According to DFT-r2SCAN, monoclinic intermetallic Fe₈Co₂Ga [C2/m, No. 12] has a plasma frequency of 5.14 eV, a rms Fermi velocity of 5.23 ×10⁵ m/s, a resistivity times mean free path of 12.8 ×10⁻¹⁶ Ω m², a lowest plasma frequency of 5.09 eV, a highest plasma frequency of 5.24 eV and a resistivity times mean free path along best axis of 11.8 ×10⁻¹⁶ Ω m².
At the DFT-r2SCAN level, orthorhombic intermetallic Ni₅CuGa₆ [Cmmm, No. 65] shows a plasma frequency of 6.47 eV, a rms Fermi velocity of 7.50 ×10⁵ m/s, a resistivity times mean free path of 9.09 ×10⁻¹⁶ Ω m², a lowest plasma frequency of 6.11 eV, a highest plasma frequency of 6.93 eV and a resistivity times mean free path along best axis of 8.25 ×10⁻¹⁶ Ω m².
At the DFT-r2SCAN level, tetragonal intermetallic Hf₂TaZn [P4/mmm, No. 123] shows a plasma frequency of 5.02 eV, a rms Fermi velocity of 4.44 ×10⁵ m/s, a resistivity times mean free path of 9.20 ×10⁻¹⁶ Ω m², a lowest plasma frequency of 2.74 eV, a highest plasma frequency of 5.84 eV and a resistivity times mean free path along best axis of 6.89 ×10⁻¹⁶ Ω m².
At the DFT-r2SCAN level, tetragonal intermetallic TaCo₂Ru [P4/mmm, No. 123] shows a plasma frequency of 5.20 eV, a rms Fermi velocity of 5.09 ×10⁵ m/s, a resistivity times mean free path of 9.71 ×10⁻¹⁶ Ω m², a lowest plasma frequency of 4.55 eV, a highest plasma frequency of 5.50 eV and a resistivity times mean free path along best axis of 8.57 ×10⁻¹⁶ Ω m².
At the DFT-r2SCAN level, tetragonal scandium iron ruthenium phosphide ScFeRuP₂ [I4̄m2, No. 119] shows a plasma frequency of 4.02 eV, a rms Fermi velocity of 4.38 ×10⁵ m/s, a resistivity times mean free path of 14.8 ×10⁻¹⁶ Ω m², a lowest plasma frequency of 3.50 eV, a highest plasma frequency of 4.90 eV and a resistivity times mean free path along best axis of 10.7 ×10⁻¹⁶ Ω m².
At the DFT-r2SCAN level, rhombohedral Ag₃ScSb₃Se₈ [R3̄m, No. 166] shows a plasma frequency of 2.81 eV, a rms Fermi velocity of 5.36 ×10⁵ m/s, a resistivity times mean free path of 35.2 ×10⁻¹⁶ Ω m², a lowest plasma frequency of 2.46 eV, a highest plasma frequency of 2.96 eV and a resistivity times mean free path along best axis of 32.4 ×10⁻¹⁶ Ω m².
According to DFT-r2SCAN, orthorhombic Hf₂TiNiCu₂Al₃ [Amm2, No. 38] has a plasma frequency of 2.53 eV, a rms Fermi velocity of 3.02 ×10⁵ m/s, a resistivity times mean free path of 25.0 ×10⁻¹⁶ Ω m², a lowest plasma frequency of 1.64 eV, a highest plasma frequency of 3.69 eV and a resistivity times mean free path along best axis of 12.6 ×10⁻¹⁶ Ω m².
At the r²SCAN+rVV10 level, orthorhombic intermetallic La₂MgRu [Cmcm, No. 63] shows a plasma frequency of 2.62 eV, a rms Fermi velocity of 3.37 ×10⁵ m/s, a resistivity times mean free path of 26.3 ×10⁻¹⁶ Ω m², a lowest plasma frequency of 2.28 eV, a highest plasma frequency of 2.88 eV and a resistivity times mean free path along best axis of 22.2 ×10⁻¹⁶ Ω m².